Calculated properties

* clean (110) surface of tungsten, reaction H2 → H* + H*, cell footprint 1.13 nm²: r²SCAN+rVV10 (remark: not checked against measurements) reaction energy from the separated reactants to the adsorbed products -1.77 eV
* SiCl(CH3)3(ads) on Ir(111): rev-vdW-DF2 ΔE_ZPE upon adsorption 0 eV, total net Bader charge summed over the adsorbate atoms 0.10 e, work function change upon adsorption at one adsorbate per 1.03 nm² -1.32 eV, top harmonic vibrational frequency of the adsorbed species 3034 cm^-1
* amorphous Al2O3 with 7.2 OH per nm², WCl5 adsorbed on a full inhibitor layer of (dimethylamino)trimethylsilane (bound by SiMe3(NMe2) + H* → SiC3H9* + C2H7N; 2.7 per nm²), 1.11 nm² cell, gas at 10 Pa: transition-state theory on rev-vdW-DF2//r²SCAN+rVV10 (remark: not checked against measurements; one patch of a glass that a learned potential made; the slab has a lower form; with estimated vibrations) log10(θ) at adsorption-desorption equilibrium for the intact molecule, 400 °C, reactions ignored -9.5
* otherwise H-covered Si(111), reaction CH3* + H* → CH4(g) (recombinative desorption) at two neighbouring top atoms (Si-CH3 and Ge-H), 1.15 nm² cell: r²SCAN+rVV10 (remark: this method missed its lab check on barriers; a state with two lone dangling bonds may have a lower, spin-polarized form) energy barrier 2.82 eV, reverse activation barrier measured from the adsorbed final state 1.07 eV
* a-In–Ga–Zn–O with cation ratio In:Ga:Zn = 1:3:2, Ga atom (bonded to 4 O; 3.20 Å from the defect) at an O vacancy holding one H (charge +1; as H on metal; the missing O was bonded to 2 Ga and 1 Zn; nearest metals Ga at 2.0 Å, Ga at 2.0 Å, Zn at 2.9 Å, Ga at 3.2 Å and Ga at 3.3 Å): HSE06 on r²SCAN geometries (remark: such values missed their lab check; a learned potential made the glass) ⁷¹Ga C_Q 21.7 MHz
* one copper atom incorporated on the cobalt sublattice of CoSi at 4.3 Å below the Co/Si-terminated (100) face: rev-vdW-DF2 signed vertical distance of Cu above the clean slab's top atoms -4.35 Å, Cu off-centering distance 0.02 Å, d_min(Cu–Si) 2.39 Å, d_min(Cu–Co) 2.64 Å, Cu Bader charge -0.14 e, maximal displacement magnitude among host atoms 0.09 Å
* Ti(0001) with its terrace covered by 0.8 F per nm², etch step *TiF3 + *F → TiF4(g) (the Ti is an adatom, and takes F from the terrace), simulation cell with a 1.19 nm² cross-section parallel to the surface: r²SCAN+rVV10 (remark: not checked against measurements; r2SCAN+rVV10's magnetism here may be an artefact) reaction energy to the separated products 4.14 eV, ΔEr for forming the adsorbed products, before they desorb 0.46 eV, desorption energy (E_des) of the gas-phase product 3.69 eV, reaction energy to the adsorbed product in its lowest form found 0.33 eV, product desorption energy, starting from its lowest-energy adsorption mode found 3.81 eV
* bare C54-TiSi2(001), reaction Hf(NMe2)4 → C8H23HfN4* + H* (by C-H scission; Hf(NMe2)4 = tetrakis(dimethylamido)hafnium), 1.57 nm² cell: r²SCAN+rVV10 (remark: the slab has a lower form) net Bader charge of the reacting Ti atom at the TS 1.37 e, net Bader charge of the reacting Si atom at the TS -0.62 e, net Bader charge of the reacting C atom at the TS 0.08 e, net Bader charge of the reacting H atom at the TS -0.37 e
* W(110)/a-Al2O3/W(110) stack with 6.2 extra O atoms per nm², Al atom (bonded to 4 O at 1.75 to 1.78 Å; 3.0 Å into the amorphous Al2O3 from the electrode's outer plane) in a stack: PBEsol ΔSCF on r²SCAN geometries (remark: atoms' shifts narrowly missed their lab check; one small model of the interface; the stack has a lower, rebuilt form; the oxide's binding energies are probably too high) Al 2p BE (vs. EF, calibrated to one measured line) 75.43 eV
* cleavage of the CBr–F bond in gas-phase CFBr: CCSD(T)//ωB97X-D3(BJ) (remark: not checked against measurements) dissociation energy at 0 K 4.94 eV
* a free-standing (111) film of 3 cation layers cut from cubic (Fm-3m) ZrO2, bare, held to its symmetry: r²SCAN+rVV10 (remark: this method missed its lab check; keeps its phase only while its symmetry is held) Δd_1,2/d_bulk (cation layers counted from the surface, average of both surfaces) -1.2 %
* gaseous MoO2Cl(OiPr), name: chloro(isopropoxo)dioxomolybdenum: ωB97M-V without VV10//ωB97X-D3(BJ) (remark: not checked against measurements) isotropic static electronic polarizability 14.7 Å^3
* CH2C(O)CHCHCHCH(ads) → CH2C(O)CHCCHCH(ads) + H(ads) on the Rh(111) surface: harmonic transition-state theory on r²SCAN+rVV10//rev-vdW-DF2 (remark: the same calculation in rev-vdW-DF2 missed its lab check on barriers; the slab's lower magnetic state isn't used) log10 of the rate constant of the forward reaction in s⁻¹ at 200 °C 10.2, log10 of the rate constant of the forward reaction in s⁻¹ at 300 °C 10.8, log10 of the rate constant of the forward reaction in s⁻¹ at 400 °C 11.1, log10 of the reverse rate constant in s⁻¹ at 300 °C, per site at unit coverages 7.9
* AlH3 adsorbed on Al/Sc-terminated Al3Sc(111): rev-vdW-DF2 (remark: this method missed its lab check; some starts fell apart, so it may be short-lived) binding energy to the surface (negative if bound) -1.92 eV, formation energy using bulk aluminum and the gas-phase H2 molecule as references -0.54 eV
* gaseous SiH2(NiPr2), name: (diisopropylamido)dihydridosilicon: PBE0-D3(BJ)//ωB97X-D3(BJ) (remark: not checked against measurements) first vertical ionization energy 6.79 eV, IE_ad 6.08 eV, vertical EA 0.22 eV, adiabatic electron affinity (AEA) 1.00 eV, vertical photodetachment energy of the anion 1.74 eV
* ring opening of adsorbed cyclo[CCCCCH(O)CH] to CCHCH(O)CCC* on Mo(110): r²SCAN+rVV10//rev-vdW-DF2 (remark: not checked against measurements) energy of reaction with all species adsorbed separately -0.93 eV
* thermal ALD of Ni2Si on Ni-terminated δ-Ni2Si(100) (axes b < a < c) from Ni(PF3)4, then Si2Cl6, then H2, doses: 10 Pa for 2 s then 100 Pa for 10 s then 100 Pa for 10 s, with 5 s purges: a mean-field microkinetic model on optB88-vdW//rev-vdW-DF2 (worse than guessing on published processes) (remark: this model missed its lab check; growth from the precursor alone may be false; near this end, growth that counts as self-limited may still rise with the dose) ALD window start temperature (temperature scan 50 to 400 °C) 350 °C, T_max of the ALD window (temperature scan from 50 to 400 °C) 400 °C
* perovskite SrTiO3 with 2 substitutional Sc_Ti and 1 V_O in 8 formula units, lowest in energy of the configurations tested, no applied stress, space group Pm, referred to pseudocubic axes a ≤ b ≤ c: DFT-LDA (remark: not checked against measurements; its symmetry isn't settled; omits the quantum motion that keeps real SrTiO3 non-polar; includes local shifts around the defects) average polar shift of Ti in the a direction 0.036 Å, average b-axis polar displacement of titanium atoms 0.000 Å, average polar displacement of Ti along c 0.030 Å
* aluminum nitride (AlN), N interstitial (N_i), charge +1, Cs symmetry, atom: the defect's N, with 1 N and 2 Al as neighbours: r2SCAN meta-GGA Einstein frequency along the stiffest axis (all other atoms fixed) 1108 cm^-1, ν̃_E (intermediate-stiffness axis, all other atoms fixed) 621 cm^-1, Einstein wavenumber along the softest principal axis (all other atoms fixed) 274 cm^-1
* SiO2(101) (α-cristobalite, 4.9 single silanols/nm²), band of the bend of CH bonded to two C (mixed with the skeletal bend at C bonded to two C and Si; the 6th highest in wavenumber of 7 such; one mode per cell) at the reacting site after the step O-H* + SiPh(OMe)3 → O-SiPh(OMe)2* + MeOH, cell covering 1.6 square nanometres: r²SCAN+rVV10 (remark: the product may have lower forms) relative weight of the specified vibration in the band 45 %
* C_Te defect in a free-standing GaTe monolayer: r²SCAN+rVV10 (remark: such values missed their lab check) (+/0) charge transition level above the VBM -0.26 eV, (+/0) charge transition level below the CBM 2.10 eV, position of the +1/0 defect transition level relative to E_vac -5.79 eV, (0/-) charge transition level above the VBM 0.85 eV, (0/-) charge transition level below the CBM 1.00 eV, position of the 0/-1 defect transition level relative to E_vac -4.69 eV
* initially bare Cu(100), after adsorbing 15.8 Br per nm², removal of one surface atom as Cu(g), 1.01 nm² cell: r²SCAN+rVV10 (remark: not checked against measurements; a rebuilt layer, which a real surface needn't reach; an upper bound) energy of removal at the most favourable site found, using surface ligands where any are needed 4.09 eV
* clean bixbyite In2O3(111) surface, surface O atom (bonded to 3 In; 0.5 Å below the surface's top heavy atom; one of 6 alike): r²SCAN ΔSCF on r²SCAN+rVV10 geometries O 1s BE (vs. E_vac, one-point calibration to experiment) 534.94 eV, O 1s binding energy shift relative to the substrate peak 0.00 eV, initial-state contribution to the substrate-referenced oxygen 1s binding-energy shift -0.09 eV, final-state relaxation term in BE(O 1s) − BE(substrate O 1s) 0.09 eV
* adsorbed cyclo-CH2CH2CH2CH2CHCH on the (10-11) surface of ruthenium: r²SCAN+rVV10//rev-vdW-DF2 (remark: the same calculation in rev-vdW-DF2 missed its lab check on binding energies) harmonic-oscillator adsorption free energy at 10 Pa, 200 °C -0.77 eV, harmonic-oscillator adsorption free energy at 10 Pa, 300 °C -0.51 eV, harmonic-oscillator adsorption free energy at 10 Pa, 400 °C -0.24 eV
* gas-phase reaction Ru(iPr-amd)3 → Ru(iPr-amd)2 + iPr-amd, iPr-amd: N,N'-diisopropylacetamidinato: PBE0-D3(BJ) min. d(Ru-N) to the dissociating ligand, reactant structure 2.082 Å, upper end of the range of Ru–N distances to the leaving ligand in the optimized reactant structure 2.095 Å, total Wiberg-Mayer bond order to the leaving ligand 0.96, Bader fragment charge of the leaving ligand before dissociation -0.47 e, vertical electronic dissociation energy (unrelaxed fragments) 452 kJ mol⁻¹
* the gas-phase dissociative electron attachment e⁻ + HfF2(NH3) → HfF2⁻ + NH3: B2GP-PLYP-D3(BJ)//ωB97X-D3(BJ) (remark: not checked against measurements; the spin-orbit correction may lower a closed shell slightly too much) thermodynamic threshold energy at 0 K 0.09 eV
* fcc Cu(111) / 4 atomic planes of bcc Ta(110) / hcp Ru(0001) junction, films in order from the bottom, supercell of 25/18/22 surface cells, strained ≤ 1.4% to match, close-packed rows of each film at 10° then 5° to those of the film below: r2SCAN meta-GGA (remark: an idealized interface) interfacial separation between Ta and the overlying Ru 2.29 Å, shortest Ta–Ru bond length at the upper Ta/Ru interface 2.57 Å
* pristine RuAl (110) facet, W atom (in Cl4W; bonded to 4 Cl, and to 2 Ru and 2 Al of the surface) of reacted WCl6 (split into Cl4W (on Al and Ru) and 2 × Cl (on Al and Ru)), coverage 1.00 × 10¹⁴ cm⁻²: r²SCAN ΔSCF on r²SCAN+rVV10 geometries (remark: its lab check passed, but had no case like this; its calibration, in a metal, may not carry over; other products may be lower; less sure for a transition metal in a compound) W 4f7/2 BE (vs. EF, one-point calibration to experiment) 32.60 eV
* amorphous InGaZnO4 of low density (4.75 g/cm³), In atom (neighbours O at 2.10, 2.12, 2.13, 2.14 and 2.30 Å; H at 2.18 Å; nearest metal Zn at 2.85 Å; 2.18 Å from the defect) at an O vacancy holding two H (charge +1; as H2; the missing O was bonded to 2 In, 1 Ga and 1 Zn; nearest metals Zn at 2.2 Å, Ga at 2.3 Å, In at 2.6 Å, In at 2.6 Å and Ga at 3.2 Å): r2SCAN meta-GGA (remark: a learned potential made the glass; this form is never the stable one in HSE06) s-projected atomic spin population (PAW sphere) 0.016 electrons, np↑ − np↓ within the atomic PAW sphere 0.014 electrons, atomic d spin population ρd within the PAW radius 0.010 electrons
* indium phosphide (InP), N at an interstitial site (N_i): DD-RSH-CAM (remark: a lower state may be missing; this method missed its lab check) highest stable charge state 1 e, lowest thermodynamically stable charge state 0.00 e
* gaseous HfI2, name: hafnium diiodide: ωB97X-D3(BJ) harmonic vibrational wavenumber (mode 1 of 4, in increasing order) 16 cm^-1, harmonic vibrational wavenumber (mode 2 of 4, in increasing order) 19 cm^-1, harmonic vibrational wavenumber (mode 3 of 4, in increasing order) 172 cm^-1, harmonic vibrational wavenumber (mode 4 of 4, in increasing order) 247 cm^-1
* aqueous Ga–Sb oxidation reaction between Br2 and the GaCl2(H2O)–SbH2 molecular cluster model of GaSb, with 3 extra water molecules treated explicitly, 1 mol L⁻¹ etchant, oxidation via a multistep mechanism: ωB97M-V/C-PCM//B3LYP-D4 (remark: this method missed its lab check; rough, as its top isn't a saddle; B3LYP-D4 and ωB97M-V disagree, so the saddle may be misplaced; the metal has fewer neighbors than in many solids, so may react far more easily than its film; the metal may hold too few waters; ωB97M-V's barriers on metals are below measured ones) Gibbs free energy barrier at 25 °C (largest rise from the reactants or any preceding minimum) 34.9 kJ mol⁻¹, log10 k (Eyring, per bond, k in s⁻¹, 25 °C, 1 M etchant) 6.7